Relaxed structures from a DFT study of one Hf atom on free-standing monolayer 1H-MoTe2 with O in place of one Te of the upper face

They can include metastable forms and reference structures, such as a clean host or a free molecule. Learned potentials proposed many of the starting structures, and made any amorphous part.

A slab (HfMo21OTe41, net moment 2 μB), relaxed in r2SCAN+rVV10:
64
Lattice="15.928 3.0653 0 -10.6187 12.2614 0 0 0 18" pbc="T T F"
Te 12.27 3.013 7.022
Te 3.443 12.183 7.024
Te -1.758 3.145 7.083
Te 8.791 3.058 7.14
Te 7.065 6.128 7.148
Te -3.549 6.16 7.143
Te 1.732 9.152 7.144
Te 8.871 9.17 7.135
Te 7.163 12.234 7.089
Te 5.274 3.055 7.24
Te -0.013 6.1 7.249
Te 3.522 6.12 7.164
Te 10.636 6.114 7.229
Te -1.791 9.192 7.158
Te 5.305 9.22 7.236
Te -0.016 12.249 7.232
Te -3.568 12.252 7.167
Te 1.758 2.984 7.284
Te -5.331 9.211 7.252
Te -7.156 12.299 7.287
Te 5.237 15.286 7.628
Mo 10.588 3.967 8.949
Mo 13.737 4.247 8.859
Mo 5.241 12.841 8.861
Mo -0.023 4.021 9.027
Mo 3.498 4.14 9.015
Mo 7.088 4.112 8.974
Mo -3.467 4.154 8.956
Mo -5.314 7.092 8.977
Mo 5.3 7.109 8.964
Mo -1.831 7.181 8.98
Mo 1.796 7.164 8.987
Mo 8.805 7.165 8.96
Mo -0.009 10.147 8.971
Mo -7.137 10.236 9.03
Mo -3.501 10.239 8.991
Mo 7.183 10.245 8.957
Mo 3.413 10.253 8.954
Mo -5.286 13.233 9.019
Mo -1.829 13.309 8.968
Mo 1.838 13.319 8.956
Mo 1.888 1.094 9.264
Hf 4.614 14.929 10.506
Te -0.026 6.137 10.747
Te 10.632 6.112 10.677
Te -5.305 9.172 10.747
Te 5.306 9.223 10.676
Te 0 12.259 10.701
Te -1.794 3.031 10.805
Te 5.308 3.079 10.759
Te 8.808 3.064 10.784
Te -3.547 6.13 10.802
Te 7.074 6.141 10.781
Te 3.551 6.174 10.81
Te -1.776 9.193 10.802
Te 1.742 9.174 10.798
Te 8.855 9.171 10.795
Te -3.506 12.25 10.814
Te 7.048 12.256 10.804
Te 12.309 3.032 10.852
Te 1.797 3.203 10.896
Te -6.949 12.226 10.898
Te 3.479 12.213 10.856
O 0.857 0.502 10.978

A slab (HfMo21OTe41), relaxed in r2SCAN+rVV10:
64
Lattice="15.928 3.0653 0 -10.6187 12.2614 0 0 0 18" pbc="T T F"
Te 12.256 3.006 7.021
Te 3.429 12.174 7.022
Te -1.772 3.137 7.081
Te 8.777 3.051 7.14
Te 7.05 6.12 7.147
Te -3.564 6.152 7.142
Te 1.717 9.143 7.142
Te 8.855 9.162 7.134
Te 7.148 12.225 7.087
Te 5.26 3.047 7.235
Te -0.028 6.091 7.246
Te 3.507 6.111 7.162
Te 10.622 6.106 7.226
Te -5.345 9.204 7.247
Te -1.805 9.184 7.157
Te 5.289 9.211 7.232
Te -3.582 12.245 7.166
Te -0.03 12.241 7.229
Te 1.744 2.975 7.283
Te -7.169 12.291 7.285
Te 5.223 15.278 7.624
Mo 10.575 3.961 8.947
Mo 13.725 4.238 8.857
Mo 5.227 12.835 8.859
Mo -0.038 4.014 9.025
Mo -3.483 4.145 8.955
Mo 3.485 4.13 9.013
Mo 7.071 4.103 8.973
Mo -5.329 7.087 8.974
Mo 5.284 7.102 8.962
Mo -1.845 7.173 8.978
Mo 1.78 7.154 8.985
Mo 8.791 7.156 8.958
Mo -0.024 10.141 8.969
Mo -7.15 10.227 9.026
Mo -3.518 10.231 8.988
Mo 3.401 10.244 8.952
Mo 7.166 10.236 8.954
Mo -5.3 13.228 9.016
Mo -1.842 13.301 8.966
Mo 1.823 13.31 8.953
Mo 1.872 1.084 9.261
Hf 4.601 14.92 10.506
Te -0.042 6.129 10.746
Te 10.617 6.104 10.677
Te -5.32 9.164 10.746
Te 5.291 9.214 10.675
Te -0.014 12.251 10.699
Te -1.808 3.023 10.803
Te 5.294 3.071 10.759
Te 8.794 3.057 10.782
Te -3.563 6.123 10.799
Te 7.058 6.133 10.778
Te 3.536 6.165 10.807
Te -1.79 9.186 10.799
Te 1.727 9.166 10.795
Te 8.839 9.164 10.791
Te -3.521 12.243 10.81
Te 7.033 12.248 10.8
Te 12.297 3.024 10.85
Te 1.782 3.194 10.893
Te -6.963 12.217 10.894
Te 3.464 12.204 10.853
O 0.845 0.492 10.979

A slab (HfMo21OTe41, net moment 2 μB), relaxed in r2SCAN+rVV10:
64
Lattice="15.928 3.0653 0 -10.6187 12.2614 0 0 0 18" pbc="T T F"
Hf 5.3 13.053 6.217
Te 0 0.157 7.636
Te -1.804 3.096 8.101
Te 1.798 3.089 8.108
Te 12.402 3.103 8.093
Te -0.012 6.134 8.125
Te 10.611 6.133 8.143
Te 5.308 9.123 8.123
Te -5.297 9.2 8.12
Te 1.756 9.16 8.139
Te -7.089 12.301 8.094
Te -0.02 12.263 8.121
Te 5.328 3.075 8.151
Te 8.863 3.065 8.173
Te -3.556 6.142 8.165
Te 3.534 6.117 8.176
Te 7.088 6.114 8.193
Te -1.764 9.202 8.169
Te 8.855 9.164 8.15
Te 3.524 12.193 8.167
Te 7.079 12.202 8.172
Te -3.548 12.268 8.161
Mo 5.297 13.649 9.739
Mo 1.596 0.961 9.79
Mo 14.33 4.034 9.788
Mo 5.277 1.042 9.934
Mo -0.008 4.071 9.892
Mo 3.549 4.057 9.948
Mo 10.664 4.105 9.937
Mo -1.763 7.139 9.948
Mo 12.372 7.137 9.939
Mo -5.34 7.178 9.947
Mo 3.56 10.099 9.94
Mo 7.048 10.108 9.945
Mo -3.56 10.217 9.947
Mo 0.03 10.241 9.943
Mo -7.07 10.263 9.885
Mo 1.755 13.324 9.884
Mo 7.087 4.065 9.972
Mo 1.736 7.134 9.953
Mo 5.302 7.137 9.974
Mo 8.879 7.146 9.97
Mo -1.756 13.272 9.952
O -0.004 0.095 10.734
Te 3.65 12.343 11.576
Te 6.954 12.356 11.576
Te -1.729 2.965 11.671
Te 1.714 2.955 11.672
Te 8.9 3.059 11.743
Te 12.546 3.091 11.663
Te -3.55 6.128 11.731
Te -0.015 6.078 11.738
Te 3.512 6.094 11.748
Te -5.362 9.231 11.734
Te -1.763 9.205 11.726
Te -7.227 12.291 11.662
Te -3.566 12.268 11.734
Te 0.05 12.289 11.735
Te 5.302 3.046 11.762
Te 7.09 6.116 11.759
Te 10.645 6.117 11.764
Te 1.769 9.183 11.755
Te 5.302 9.17 11.783
Te 8.841 9.203 11.763

A slab (HfMo21OTe41, net moment 2 μB), relaxed in r2SCAN+rVV10:
64
Lattice="15.928 3.0653 0 -10.6187 12.2614 0 0 0 18" pbc="T T F"
Hf -7.183 10.194 6.268
Te -0.035 0.083 7.684
Te -1.799 3.092 8.053
Te 1.759 3.1 8.062
Te 5.324 3.095 8.105
Te 8.863 3.071 8.127
Te 12.403 3.096 8.068
Te -3.55 6.123 8.112
Te 3.523 6.128 8.131
Te 7.084 6.122 8.141
Te 10.614 6.124 8.101
Te -0.019 6.155 8.086
Te 5.284 9.14 8.105
Te -5.288 9.172 8.086
Te -1.762 9.212 8.116
Te 1.751 9.187 8.095
Te 8.849 9.154 8.077
Te 3.547 12.246 8.104
Te -3.542 12.282 8.098
Te 0 12.27 8.092
Te -7.125 12.355 8.082
Te 6.938 12.213 8.159
Mo 1.535 0.982 9.76
Mo 14.321 4.056 9.758
Mo -7.115 10.243 9.818
Mo 5.25 13.659 9.758
Mo 5.296 1.049 9.885
Mo -0.022 4.091 9.854
Mo 3.528 4.059 9.896
Mo 7.085 4.076 9.924
Mo 10.658 4.101 9.9
Mo -5.35 7.139 9.894
Mo 5.3 7.132 9.928
Mo 8.876 7.149 9.918
Mo 12.378 7.135 9.893
Mo -1.784 7.155 9.898
Mo 1.731 7.157 9.909
Mo 7.092 10.101 9.899
Mo -3.558 10.243 9.892
Mo 0.013 10.236 9.904
Mo 3.523 10.151 9.897
Mo -1.766 13.278 9.904
Mo 1.775 13.314 9.859
O -0.031 0.121 10.742
Te -1.734 2.983 11.64
Te 1.698 2.976 11.637
Te 12.539 3.097 11.63
Te -7.24 12.287 11.593
Te 3.624 12.348 11.592
Te 6.951 12.344 11.553
Te 5.292 3.056 11.709
Te 8.89 3.06 11.7
Te -3.555 6.125 11.686
Te -0.027 6.105 11.691
Te 3.503 6.101 11.698
Te 7.09 6.123 11.713
Te 10.641 6.119 11.716
Te -5.382 9.229 11.652
Te -1.784 9.213 11.685
Te 1.756 9.2 11.717
Te 5.291 9.182 11.718
Te 8.85 9.19 11.732
Te -3.57 12.274 11.692
Te 0.038 12.292 11.689

A slab (HfMo21OTe41, net moment 2 μB), relaxed in r2SCAN+rVV10:
64
Lattice="15.928 3.0653 0 -10.6187 12.2614 0 0 0 18" pbc="T T F"
Hf 3.047 14.021 6.219
Te 0.006 0.008 7.647
Te -1.764 3.072 8.105
Te 1.797 3.056 8.128
Te 0.009 6.134 8.133
Te 10.593 6.165 8.15
Te -5.3 9.196 8.132
Te -0.033 12.246 8.073
Te -7.074 12.286 8.119
Te 7.081 12.268 8.105
Te 5.324 3.077 8.152
Te 8.842 3.068 8.163
Te -3.543 6.121 8.171
Te 3.545 6.129 8.182
Te 7.086 6.13 8.192
Te -1.768 9.187 8.164
Te 1.766 9.186 8.154
Te 5.321 9.162 8.15
Te 8.834 9.216 8.181
Te -3.546 12.267 8.162
Te 12.421 3.15 8.253
Te 3.62 12.25 8.256
Mo 1.63 0.936 9.83
Mo 14.439 4.07 9.839
Mo 5.428 13.54 9.838
Mo 5.294 1.047 9.941
Mo 0 4.079 9.907
Mo -1.752 7.13 9.949
Mo 12.389 7.112 9.943
Mo -7.088 10.222 9.904
Mo -3.551 10.215 9.945
Mo 0.008 10.246 9.942
Mo 7.034 10.252 9.948
Mo 1.665 13.229 9.921
Mo -1.746 13.273 9.946
Mo 3.554 4.064 9.95
Mo 7.084 4.07 9.972
Mo 10.584 4.145 9.955
Mo -5.312 7.176 9.957
Mo 1.753 7.153 9.957
Mo 5.316 7.158 9.978
Mo 8.858 7.171 9.977
Mo 3.563 10.156 9.953
O 0.063 0.04 10.743
Te 12.535 3.091 11.641
Te 3.628 12.375 11.639
Te -1.708 2.973 11.708
Te 1.733 2.955 11.682
Te -3.533 6.108 11.733
Te 0.004 6.091 11.744
Te -5.336 9.225 11.74
Te -1.765 9.192 11.728
Te 8.826 9.244 11.748
Te -7.185 12.282 11.682
Te -3.555 12.267 11.731
Te 7.024 12.375 11.709
Te 5.304 3.055 11.765
Te 8.879 3.053 11.758
Te 3.523 6.109 11.75
Te 7.087 6.127 11.767
Te 10.632 6.141 11.776
Te 1.77 9.211 11.75
Te 5.31 9.207 11.778
Te 0 12.26 11.782

A slab (HfMo21OTe41, net moment 2 μB), relaxed in r2SCAN+rVV10:
64
Lattice="15.928 3.0653 0 -10.6187 12.2614 0 0 0 18" pbc="T T F"
Te -10.358 12.066 6.577
Te -1.895 3.284 6.902
Te -6.839 12.134 6.855
Te 1.687 2.997 7.005
Te 5.276 3.05 7.05
Te -0.005 6.289 6.971
Te -5.227 9.126 7.045
Te 7.172 12.122 6.959
Te -3.57 6.14 7.085
Te 3.49 6.145 7.104
Te 7.017 6.123 7.149
Te 8.841 9.123 7.141
Te -1.741 9.242 7.127
Te 5.245 9.228 7.141
Te -3.471 12.273 7.124
Te 10.547 6.04 7.199
Te 1.785 9.291 7.171
Te 0.013 12.354 7.198
Te 8.879 3.075 7.275
Te 3.466 12.413 7.297
Te 12.654 3.261 7.693
Mo -0.449 1.642 8.475
Mo 1.96 0.685 8.584
Mo -0.135 4.301 8.741
Mo 3.465 4.024 8.813
Mo -7.022 10.166 8.78
Mo -5.35 13.248 8.84
Mo 5.605 13.302 8.759
Mo 6.943 4.064 8.929
Mo -5.298 7.146 8.898
Mo -1.769 7.145 8.877
Mo 1.71 7.169 8.896
Mo 5.247 7.169 8.925
Mo 12.246 7.197 8.912
Mo -3.557 10.212 8.895
Mo 7.067 10.215 8.894
Mo 8.793 7.111 8.966
Mo -0.012 10.264 8.964
Mo 3.555 10.281 8.979
Mo -1.798 13.245 9.019
Mo 10.542 4.136 9.156
Mo 1.551 13.296 9.19
O -10.347 12.147 9.637
Hf 14.184 2.998 10.069
Te 1.547 2.814 10.363
Te -1.844 2.924 10.554
Te -7.115 12.17 10.618
Te 5.142 3.007 10.671
Te -3.541 6.146 10.709
Te -0.037 6.129 10.706
Te 3.45 6.052 10.652
Te 6.978 6.112 10.732
Te -5.322 9.183 10.67
Te -1.805 9.171 10.696
Te 1.768 9.207 10.727
Te 5.31 9.209 10.732
Te 8.828 9.207 10.699
Te -3.642 12.233 10.715
Te 7.164 12.279 10.673
Te 3.689 12.44 10.747
Te 8.631 3.058 10.789
Te 10.552 6.22 10.831
Te -0.148 12.162 10.912
Te 11.826 2.945 11.423

A slab (HfMo21OTe41, net moment 2 μB), relaxed in r2SCAN+rVV10:
64
Lattice="15.928 3.0653 0 -10.6187 12.2614 0 0 0 18" pbc="T T F"
Te 5.324 15.271 6.87
Te -6.913 12.12 7.026
Te 7.15 12.162 7.131
Te 1.77 3.035 7.233
Te 5.258 3.047 7.232
Te 12.145 2.97 7.156
Te -1.781 3.21 7.175
Te 0.018 6.317 7.157
Te -5.276 9.108 7.222
Te -0.119 12.183 7.227
Te 8.76 3.035 7.308
Te -3.528 6.113 7.268
Te 7.027 6.12 7.292
Te 10.575 6.074 7.256
Te 3.508 6.166 7.29
Te 8.844 9.134 7.29
Te -1.804 9.195 7.275
Te 5.274 9.22 7.279
Te 1.779 9.273 7.323
Te -3.561 12.236 7.264
Te 3.527 12.373 7.379
Mo -0.149 1.844 8.812
Mo 2.015 0.646 8.862
Mo 5.606 13.366 8.928
Mo 3.535 4.079 9.037
Mo -0.066 4.433 9.01
Mo 12.294 7.127 9.043
Mo -7.06 10.163 8.978
Mo 7.07 10.23 9.049
Mo -5.4 13.239 9.016
Mo 6.969 4.049 9.069
Mo 10.517 4.081 9.093
Mo -5.295 7.118 9.057
Mo 8.83 7.088 9.079
Mo -1.746 7.161 9.069
Mo 1.73 7.193 9.086
Mo 5.276 7.183 9.085
Mo -3.594 10.191 9.056
Mo -0.073 10.22 9.095
Mo 3.571 10.285 9.098
Mo -1.822 13.22 9.087
Mo 1.477 13.198 9.104
Hf 14.009 2.981 9.184
O -10.427 12.248 9.834
Te -1.776 2.923 10.713
Te 1.669 2.919 10.67
Te -5.34 9.149 10.841
Te 8.834 9.168 10.839
Te -3.632 12.238 10.846
Te 3.641 12.492 10.753
Te 5.21 3.009 10.853
Te 8.73 3.037 10.86
Te -3.529 6.084 10.851
Te 3.499 6.116 10.854
Te 7.029 6.108 10.868
Te 10.594 6.102 10.891
Te -1.838 9.183 10.875
Te 5.31 9.236 10.884
Te 1.776 9.264 10.872
Te -7.091 12.148 10.881
Te 7.117 12.287 10.855
Te -0.008 6.237 10.961
Te -0.141 12.179 10.971
Te 12.064 2.959 11.13

A slab (HfMo21OTe41, net moment 2 μB), relaxed in r2SCAN+rVV10:
64
Lattice="15.928 3.0653 0 -10.6187 12.2614 0 0 0 18" pbc="T T F"
Te -10.162 12.041 6.563
Te 11.944 3.034 6.912
Te 7.308 12.042 7.035
Te -6.929 12.226 7.188
Te -0.166 12.192 7.18
Te 3.54 12.305 7.18
Te 8.677 3.071 7.346
Te -5.202 9.121 7.253
Te 5.296 9.146 7.27
Te 8.887 9.104 7.323
Te 1.736 9.19 7.308
Te -3.574 12.256 7.321
Te 5.201 3.084 7.381
Te -3.485 6.057 7.42
Te -0.044 6.123 7.388
Te 3.468 6.082 7.414
Te 7.032 6.105 7.383
Te 10.634 6.165 7.402
Te -1.769 9.155 7.367
Te 1.591 3.053 7.462
Te -1.772 2.807 7.848
Hf 3.656 14.974 8.372
Mo 5.708 13.232 8.749
Mo 1.781 0.736 8.921
Mo 1.489 13.302 8.925
Mo -7.027 10.136 8.972
Mo 3.553 10.25 9.016
Mo 7.092 10.202 9.039
Mo 10.486 4.096 9.087
Mo -5.305 7.145 9.118
Mo 5.27 7.165 9.148
Mo -3.552 10.218 9.116
Mo -0.01 10.269 9.11
Mo -5.348 13.273 9.124
Mo -1.809 13.26 9.109
Mo 3.436 4.017 9.201
Mo 6.975 4.076 9.197
Mo 8.816 7.121 9.175
Mo -1.759 7.16 9.223
Mo 1.714 7.191 9.17
Mo 12.313 7.204 9.334
Mo -0.086 4.303 9.365
O 5.461 15.118 9.706
Mo -0.724 1.596 10.047
Te 3.638 12.522 10.516
Te 12.602 3.241 10.661
Te -7.15 12.144 10.832
Te 7.105 12.276 10.812
Te 1.599 2.809 10.941
Te 8.81 3.032 10.935
Te 3.486 6.126 10.944
Te -5.339 9.208 10.879
Te 8.807 9.213 10.901
Te -1.768 9.275 10.936
Te 1.818 9.324 10.887
Te 5.28 9.28 10.865
Te -3.577 12.26 10.92
Te 0.005 12.32 10.925
Te 5.216 3.01 10.985
Te 7.006 6.142 10.973
Te 10.527 6.073 11.006
Te -3.614 6.265 11.022
Te 0.026 6.329 11.112
Te -1.876 3.531 11.437

A slab (HfMo21OTe41, net moment 2 μB), relaxed in r2SCAN+rVV10:
64
Lattice="15.928 3.0653 0 -10.6187 12.2614 0 0 0 18" pbc="T T F"
Te 3.352 12.119 7.07
Te 7.183 12.209 7.148
Te -1.773 3.116 7.161
Te 1.775 3.108 7.192
Te 3.563 6.134 7.181
Te -0.046 6.151 7.197
Te 1.672 9.134 7.167
Te -1.831 9.22 7.233
Te 5.349 3.064 7.278
Te 8.943 3.078 7.32
Te -3.572 6.139 7.251
Te 7.132 6.103 7.257
Te 10.662 6.079 7.318
Te -5.333 9.222 7.298
Te 5.327 9.193 7.259
Te 8.866 9.162 7.252
Te -7.144 12.289 7.287
Te -3.561 12.296 7.295
Te -0.031 12.271 7.292
Te 12.551 3.061 7.381
Te 5.295 15.114 7.353
Mo 5.192 12.717 8.882
Mo 1.709 1.167 9.028
Mo -0.027 4.119 8.993
Mo 3.541 4.137 9.009
Mo 1.761 7.12 8.977
Mo 5.321 7.111 9.011
Mo -1.799 7.179 9.024
Mo 3.406 10.146 8.965
Mo -0.041 10.179 9.031
Mo 7.142 10.25 9.039
Mo 5.271 1.032 9.083
Mo -3.488 4.103 9.057
Mo 7.13 4.086 9.079
Mo 10.726 4.057 9.137
Mo 14.328 4.345 9.073
Mo -5.329 7.147 9.063
Mo 8.873 7.14 9.077
Mo -7.128 10.234 9.078
Mo -3.556 10.241 9.074
Mo 1.824 13.156 9.075
Mo -1.774 13.299 9.098
O 0.083 0.737 10.232
Te 5.291 9.181 10.744
Te 5.293 3.099 10.835
Te 1.771 3.176 10.826
Te -0.009 6.147 10.789
Te -3.544 6.158 10.845
Te 3.538 6.15 10.807
Te 1.703 9.093 10.805
Te 12.655 3.015 10.896
Te 8.898 3.07 10.899
Te -1.723 3.209 10.922
Te 7.083 6.136 10.854
Te 10.674 6.14 10.869
Te -5.333 9.209 10.852
Te -1.797 9.193 10.851
Te 8.848 9.189 10.871
Te 3.386 11.962 10.921
Te -0.02 12.219 10.857
Te -7.201 12.315 10.853
Te -3.574 12.282 10.879
Te 7.053 12.278 10.93
Hf 4.899 14.342 10.867

A slab (HfMo21OTe41), relaxed in r2SCAN+rVV10:
64
Lattice="15.928 3.0653 0 -10.6187 12.2614 0 0 0 18" pbc="T T F"
Te 0.398 0.18 5.728
Hf 4.898 15.1 8.184
Te 1.717 2.933 8.641
Te 5.29 3.052 8.645
Te 7.072 6.134 8.641
Te 10.63 6.141 8.641
Te 5.301 9.213 8.642
Te -7.214 12.276 8.64
Te 3.583 12.378 8.645
Te -1.681 2.934 8.656
Te 8.874 3.079 8.659
Te 12.507 3.067 8.651
Te -3.526 6.095 8.658
Te 0.01 6.099 8.654
Te 3.523 6.09 8.654
Te -5.334 9.214 8.653
Te -1.768 9.197 8.652
Te 1.789 9.218 8.658
Te 8.813 9.243 8.656
Te -3.576 12.273 8.659
Te 0.009 12.281 8.658
Te 6.996 12.409 8.658
Mo 1.479 0.85 10.403
Mo 5.244 1.027 10.448
Mo 0.014 4.035 10.448
Mo 3.512 4.024 10.446
Mo 7.077 4.089 10.439
Mo 10.682 4.106 10.441
Mo -1.758 7.139 10.44
Mo 12.424 7.085 10.443
Mo -5.313 7.157 10.436
Mo 1.773 7.152 10.44
Mo 5.299 7.156 10.435
Mo 8.844 7.167 10.431
Mo -7.122 10.25 10.448
Mo -3.549 10.221 10.442
Mo 0.008 10.233 10.444
Mo 3.572 10.279 10.442
Mo 7.022 10.29 10.443
Mo -1.773 13.293 10.445
Mo 14.413 3.955 10.496
Mo 1.793 13.31 10.463
Mo 5.305 13.578 10.492
O -0.002 0.004 11.541
Te 1.722 2.932 12.231
Te 5.298 3.057 12.239
Te 8.878 3.086 12.224
Te -3.533 6.101 12.218
Te 0.011 6.107 12.231
Te 3.528 6.096 12.224
Te 7.075 6.14 12.229
Te 10.628 6.136 12.228
Te -5.329 9.207 12.23
Te -1.769 9.194 12.232
Te 1.794 9.217 12.224
Te 5.296 9.217 12.232
Te 8.818 9.231 12.216
Te -7.213 12.278 12.233
Te -3.574 12.27 12.23
Te 0.002 12.276 12.239
Te -1.718 2.998 12.272
Te 12.478 3.077 12.269
Te 3.577 12.348 12.271
Te 7.031 12.349 12.268

A slab (HfMo21OTe41), relaxed in r2SCAN+rVV10:
64
Lattice="15.928 3.0653 0 -10.6187 12.2614 0 0 0 18" pbc="T T F"
Te 5.247 14.904 5.727
Hf -0.026 0.475 8.185
Te -1.725 2.975 8.647
Te 5.277 3.056 8.642
Te 7.051 6.141 8.642
Te 10.603 6.135 8.643
Te 5.273 9.225 8.646
Te 3.585 12.377 8.641
Te 6.956 12.379 8.643
Te 1.677 2.967 8.652
Te 8.873 3.079 8.656
Te 12.524 3.069 8.659
Te -3.565 6.109 8.66
Te -0.022 6.119 8.659
Te 3.504 6.108 8.66
Te -5.376 9.209 8.655
Te -1.805 9.2 8.653
Te 1.764 9.228 8.66
Te 8.788 9.236 8.656
Te -7.271 12.255 8.657
Te -3.611 12.273 8.659
Te -0.006 12.279 8.654
Mo 5.199 1.03 10.444
Mo 3.489 4.028 10.442
Mo 7.059 4.09 10.432
Mo 10.676 4.106 10.444
Mo -1.795 7.143 10.445
Mo 12.39 7.1 10.444
Mo -5.346 7.156 10.441
Mo 1.746 7.156 10.446
Mo 5.278 7.159 10.44
Mo 8.823 7.165 10.436
Mo -7.165 10.237 10.45
Mo -3.591 10.22 10.441
Mo -0.026 10.23 10.443
Mo 3.543 10.278 10.449
Mo 7.004 10.279 10.448
Mo -1.798 13.29 10.437
Mo 1.784 13.31 10.449
Mo 5.272 13.626 10.405
Mo 1.494 0.873 10.497
Mo 14.382 3.948 10.495
Mo -0.023 4.059 10.464
O 15.898 3.071 11.542
Te 5.274 3.06 12.229
Te 8.86 3.081 12.216
Te -3.568 6.105 12.226
Te -0.023 6.127 12.24
Te 3.508 6.1 12.224
Te 7.054 6.136 12.229
Te 10.609 6.137 12.233
Te -5.37 9.204 12.233
Te -1.806 9.202 12.233
Te 1.761 9.228 12.231
Te 5.273 9.216 12.24
Te 8.791 9.229 12.225
Te -3.602 12.276 12.219
Te -0.015 12.279 12.231
Te 3.586 12.374 12.235
Te 6.954 12.375 12.233
Te -1.748 2.996 12.272
Te 1.7 2.987 12.27
Te 12.454 3.069 12.27
Te -7.197 12.256 12.273
